Rh2PtAl [P4/mmm, No. 123] by r2SCAN+SOC => density of states within about 0.2 eV of the Fermi energy 0.734 states/eV per atom, ⟨vF⟩ 4.363 10⁵ m/s
KMnSe2 [I-4m2, No. 119] by r2SCAN+SOC => density of states within about 0.2 eV of the Fermi energy 0.394 states/eV per atom, max. atomic spin moment ms 4.055 μB, maximum magnitude of the site-projected orbital moment 0.024 μB
ordered Mg0.5Zn0.5Ag [Fm-3m, No. 225] by DFT (LDA) => density of states within about 0.2 eV of the Fermi energy 0.260 states/eV per atom, ⟨vF⟩ 13.44 10⁵ m/s
ordered Hf0.5Ti0.5SeTe [P2/m, No. 10] by LDA (VWN) => density of states within about 0.2 eV of the Fermi energy 0.330 states/eV per atom
CsCl-type TiCo, +4.5% shear, axes [001] and [110] by DFT-r2SCAN => density of states within about 0.2 eV of the Fermi energy 0.605 states/eV per atom, ⟨vF⟩ 4.159 10⁵ m/s, spin polarization P close to the Fermi level 65.86 %, max. atomic spin moment ms 1.377 μB, energy relative to the unstrained structure 7.741 meV atom⁻¹, shear stress τ 4.101 GPa
Sr2NbSnO6 [I4/m] by WC => density of states within about 0.2 eV of the Fermi energy 0.279 states/eV per atom
Zr2N [I41/amd], +4.5% biaxial strain in the (001) plane by DFT (LDA) => density of states within about 0.2 eV of the Fermi energy 0.569 states/eV per atom, energy relative to the unstrained structure 65.83 meV atom⁻¹, average in-plane normal stress (+ tensile, − compressive) 13.20 GPa
TaReMoP3 [Cm] by DFT-r2SCAN => density of states within about 0.2 eV of the Fermi energy 0.392 states/eV per atom, polarization-averaged intraband plasma energy 4.363 eV, directionally averaged resistivity–mean free path product 13.94 10⁻¹⁶ Ω m²